First-principles data

According to optB88-vdW, SnGeSb2Te5 in R3m (remark: doubtful: the gap is so narrow that the bands may be inverted) has a hole effective mass (harmonic mean over directions) of 0.231 m_e. According to PBEsol, GeSi2O6 in C222, orthorhombic (uniaxial strain ∥ [001]: +2%) (remark: doubtful) has a hole effective mass (harmonic mean over directions) of 2.608 m_e. At the PBE level, the lithium tantalum niobium oxide Li2TaNbO6 in P4/mmm, tetragonal shows a hole effective mass (harmonic mean over directions) of 1.765 m_e. At the PBEsol level, γ-WO3 (uniaxial strain ∥ [010]: +1%) (remark: doubtful) shows a hole effective mass (harmonic mean over directions) of 1.741 m_e. According to PBEsol, MgZnO2 in Pm (-1% biaxial strain in the (010) plane) has a hole effective mass (harmonic mean over directions) of 0.930 m_e, an energy relative to the unstrained structure of 1.345 meV/atom and a direction-averaged in-plane stress σ_ip (positive for tension) of -1.623 GPa. At the PBEsol level, the scandium aluminum indium oxide ScAlIn2O6 in R3, rhombohedral (uniaxial strain ∥ [0001]: -4.5%) (remark: doubtful) shows a hole effective mass (harmonic mean over directions) of 3.545 m_e. At the PW91 level, hexagonal La2O2S in P-3m1, trigonal shows a hole effective mass (harmonic mean over directions) of 1.603 m_e. According to PBE, the scandium gallium aluminum nitride Sc3Ga2AlN6 in Cm, monoclinic (at p = 12 GPa) has a hole effective mass (harmonic mean over directions) of 0.570 m_e. According to LDA, BiScAl2O6 in I-42m (at 4 GPa) has a hole effective mass (harmonic mean over directions) of 0.921 m_e. According to PBE, stishovite (SiO2) in P42/mnm has a hole effective mass (harmonic mean over directions) of 1.290 m_e. According to LDA, Sc2Ge2Te5 in P-3m1, trigonal has a hole effective mass (harmonic mean over directions) of 0.701 m_e. According to PBE, Sn2STe in Pm has a hole effective mass (harmonic mean over directions) of 0.292 m_e. According to PBEsol, MgGeO3 in C2/m, monoclinic (under biaxial strain of +1.5% in the (001) plane) (remark: doubtful) has a hole effective mass (harmonic mean over directions) of 1.297 m_e. According to PBEsol, 3R-InCuO2 (remark: doubtful) has a hole effective mass (harmonic mean over directions) of 3.083 m_e. According to GFN1-xTB (tight binding), ordered Ge0.25Si0.75 in Pmn21, orthorhombic (under biaxial strain of +1.5% in the (001) plane, other dimensions fixed) has a hole effective mass (harmonic mean over directions) of 0.255 m_e, an energy relative to the unstrained structure of 5.508 meV/atom and a direction-averaged in-plane stress σ_ip (positive for tension) of 2.487 GPa. At the TPSS level, ordered Ga0.5Al0.5As in Cm, monoclinic (uniaxial ε_[100] = +1.6%, ε_⊥ = 0) shows a hole effective mass (harmonic mean over directions) of 0.168 m_e. At the GFN1-xTB (tight binding) level, PbSi5C6 in P3m1, trigonal shows a hole effective mass (harmonic mean over directions) of 1.513 m_e, a polycrystalline shear modulus in the Voigt-Reuss-Hill approximation of 117.1 GPa, an E_Hill of 289.8 GPa, a single-crystal elastic constant C11 of 357.4 GPa and a single-crystal elastic constant C12 of 113.9 GPa. According to PBE+D3(BJ), ordered Mo0.75W0.25Se2 in Pmm2, orthorhombic has a hole effective mass (harmonic mean over directions) of 0.904 m_e. At the WC level, Ca2AsCl in P3m1, trigonal (remark: doubtful) shows a hole effective mass (harmonic mean over directions) of 0.997 m_e. According to r²SCAN, the yttrium scandium indium nitride YSc2In3N6 in Imm2, orthorhombic (remark: doubtful) has a hole effective mass (harmonic mean over directions) of 0.418 m_e. At the PBE level, the aluminum antimonide AlSb in F-43m, cubic (under biaxial strain of +1.5% in the (110) plane) shows a hole effective mass (harmonic mean over directions) of 0.150 m_e, an energy relative to the unstrained structure of 4.439 meV/atom and a direction-averaged in-plane stress σ_ip (positive for tension) of 1.516 GPa. In the lab, unstrained AlSb (F-43m) shows a hole mass of 0.4 m_e (mean value). At the LDA level, MoSeTe in R3m, rhombohedral shows a hole effective mass (harmonic mean over directions) of 1.109 m_e. According to PBEsol, the yttrium scandium aluminum nitride YSc2AlN4 in I-4m2, tetragonal (under biaxial strain of -1.5% in the (001) plane) (remark: doubtful: the gap is so narrow that the bands may be inverted) has a hole effective mass (harmonic mean over directions) of 0.264 m_e. At the LDA level, Pd3P2S8 in P-3m1, trigonal shows a hole effective mass (harmonic mean over directions) of 1.210 m_e.